Formula  System  Method  Remark  Result
bare W(110)  reaction SiH(NMe2)3 → Si(NMe2)3* + H* (SiH(NMe2)3 = tris(dimethylamino)silane) at a full inhibitor layer of aniline (bound by aniline → C6H6N* + ½ H2; 2.0 per nm²), 1.48 nm² cell, gas at 10 Pa  transition-state theory on r²SCAN+rVV10  not checked against measurements; with estimated vibrations  common logarithm of the rate coefficient for the reverse process (per second) at 250 °C 8.2; log10 of the reactive uptake coefficient at 250 °C -4.3
clean TiN(100)  reaction [C6H6N]* + MoOCl4 → Cl* + [C6H6N]MoOCl3 at a full inhibitor layer of aniline (bound by aniline → C6H6N* + ½ H2; 4.5 per nm²), surface cell area 1.78 nm², p = 10 Pa  transition-state theory on rev-vdW-DF2//r²SCAN+rVV10  not checked against measurements; an unconfirmed saddle; other bonds change too; with estimated vibrations  common logarithm of the rate coefficient for the reverse process (per second) at 400 °C 8.4; log10 of the reactive uptake coefficient at 400 °C -7.0
clean Cu(111)  reaction MoO2Cl2 → MoO2Cl* + Cl* at a full inhibitor layer of acetic acid (bound by AcOH → C2H3O2* + ½ H2; 6.7 per nm²), less one molecule per cell,, surface cell area 1.48 nm², p = 10 Pa  transition-state theory on r²SCAN+rVV10  not checked against measurements; from a constrained structure, not a true saddle; the inhibitors move aside, over an unknown barrier; the top may be a constrained point on the way into the layer; with estimated vibrations  common logarithm of the rate coefficient for the reverse process (per second) at 400 °C 7.3; base-10 logarithm of the per-site forward rate in s⁻¹ at 400 °C, assuming no reverse reaction 4.2
clean Ru(0001)  reaction [C4H8S]H* + RuO4 → [C4H8S]ORuO2(OH)* at a full inhibitor layer of butanethiol (bound by BuSH → C4H9S* + ½ H2; 5.7 per nm²), surface cell area 1.57 nm², p = 10 Pa  transition-state theory on rev-vdW-DF2//r²SCAN+rVV10  not checked against measurements; each molecule is taken to wait as the bound ion; with estimated vibrations  common logarithm of the rate coefficient for the reverse process (per second) at 250 °C -4.0; log10 of the reactive uptake coefficient at 250 °C -7.8
amorphous Si3N4 with 4.3 NH2 and 4.3 NH per 100 Å² of surface  reaction C4H11N* → C4H8 + H2N* + H* at a full inhibitor layer of butylamine (bound by BuNH2 → C4H11N*; 1.7 per nm²), in-plane cell area 1.16 nm²  transition-state theory on r²SCAN+rVV10  this method missed its lab check on layers' densities and losses; its edge-sharing tetrahedra may be unusually reactive; one patch of a glass that a learned potential made; other bonds change too; the slab has a lower form  common logarithm of the rate coefficient for the reverse process (per second) at 250 °C -6.8; Arrhenius activation energy of the gaseous product's desorption step, 250 °C 0.37 eV; log10(ν_des / s⁻¹) of the gaseous product at 250 °C 16.1; decadic logarithm of the rate constant for release of the gaseous product from the surface in s⁻¹ at 250 °C 12.5
clean Mo(110)  reaction Ru(tmm)(CO)3 → Ru(tmm)(CO)3* (between the inhibitors; Ru(tmm)(CO)3 = tricarbonyl(trimethylenemethane)ruthenium) at a full inhibitor layer of (dimethylamino)trimethylsilane (bound by SiMe3(NMe2) → SiC5H14N* + ½ H2; 2.0 per nm²), surface cell area 1.54 nm², p = 10 Pa  transition-state theory on r²SCAN+rVV10  not checked against measurements; from a constrained structure, not a true saddle; the inhibitors move aside, over an unknown barrier; the top may be a constrained point on the way into the layer; with estimated vibrations  common logarithm of the rate coefficient for the reverse process (per second) at 250 °C -35.6; log10 of the reactive uptake coefficient at 250 °C -7.5
a-Al2O3 (7.2 OH/nm²)  reaction O-H* + AsH3 → O-AsH2* + H2, surface cell area 1.11 nm², p = 10 Pa  transition-state theory on rev-vdW-DF2//r²SCAN+rVV10  this method missed its lab check on sticking probabilities; a lower path may exist; a product has no bond to the surface, and might desorb; includes a surface proton's move; one patch of a glass that a learned potential made; the slab has a lower form  common logarithm of the rate coefficient for the reverse process (per second) at 250 °C -0.2
a-HfO2 (6.7 OH/nm²)  reaction Hf(NMe2)4 → HfC8H24N4(H)* (in which the surface's O-H bond parts, with what it took from the surface in brackets; Hf(NMe2)4 = tetrakis(dimethylamido)hafnium) at a full inhibitor layer of aniline (bound by aniline + OH* → C6H6N* + H2O; 4.2 per nm²), surface cell area 1.19 nm², p = 10 Pa  transition-state theory on ωB97M-V//r²SCAN+rVV10  not checked against measurements; a product has no bond to the surface, and might desorb; one patch of a glass that a learned potential made; with estimated vibrations  common logarithm of the rate coefficient for the reverse process (per second) at 250 °C 5.5
a-MoO3 with 4.1 OH/nm² (Mo native oxide model)  reaction [C2H3O2]* + Hf(NMe2)4 → NMe2* + [C2H3O2]Hf(NMe2)3* (Hf(NMe2)4 = tetrakis(dimethylamido)hafnium) at a full inhibitor layer of acetic acid (bound by AcOH + OH* → C2H3O2* + H2O; 4.1 per nm²), surface cell area 1.46 nm², p = 10 Pa  transition-state theory on HSE06-D3(BJ)//r²SCAN+rVV10  not checked against measurements; a lower path may exist; from a constrained structure, not a true saddle; one patch of a glass that a learned potential made; the reference layer relaxed to a lower form; with estimated vibrations  common logarithm of the rate coefficient for the reverse process (per second) at 250 °C 11.8